First-principles data

1T-PtSe2 (P-3m1), neutral H interstitial, under +1.5% of biaxial strain in the (0001) plane, 27-atom cell by PBE+D3(BJ) -> displacement d_max of the most displaced host atom 0.465 Å